DFT results

Within DFT-LDA, MnNbZn6 in P4/mmm is found to have a mean density of states in a window of roughly ±0.2 eV centred on EF of 0.416 states/eV per atom, a spin polarisation near the Fermi level of -20.30 % and a maximum local spin moment of 2.447 μB.
Within r2SCAN+D3(BJ), VW₃Se₈ in Pmm2, #25 (-1.5% isotropic strain within the (010) plane) is found to have a unit cell dimension a of 3.253 angstrom, a lattice parameter b of 12.97 angstrom, a c-axis length of 5.644 angstrom, a density of 8.603 g/cc, a ⟨dNN⟩ of 2.499 angstrom and a smallest first-neighbour distance of selenium of 2.461 angstrom.